Computed values

[HSE06+D3(BJ)] Ti3S2O4 (C2/m, monoclinic) (remark: doubtful: the cell and its end members may not have kept one structure): energy of mixing ΔE_mix (reference states: TiS2 and TiO2, both in space group P-3m1) = 30.98 meV per atom
[r²SCAN+rVV10] Ti3SO5 (P31m, trigonal) (remark: doubtful: it includes the strain energy of another functional's geometry): energy of mixing ΔE_mix (reference states: TiS2 and TiO2, both in space group P-3m1) = 16.64 meV per atom